Crystal; System; Theory; Remark; Result
rock-salt TiN(001) / CsCl-type RuAl(110) junction; listed from the bottom up, matched at 4:3 surface cells, strained by up to 2.9%, each crystal's close-packed rows turned from the last one's by 11°; DFT-r2SCAN; an idealized interface; "net charge per unit area of the bottom TiN from Bader analysis 1.1 e/nm²; upper-RuAl net Bader charge per unit area -1.1 e/nm²"
the rock-salt TiN(001) / fcc Rh(111) junction; listed from the bottom up, matched at 11:16 surface cells, strained by up to 1.2%, each crystal's close-packed rows turned from the last one's by 4°; DFT-r2SCAN; an idealized interface; "net charge per unit area of the bottom TiN from Bader analysis 2.5 e/nm²; electrons lost per unit area by the upper Rh (Bader analysis, negative if gained) -2.5 e/nm²"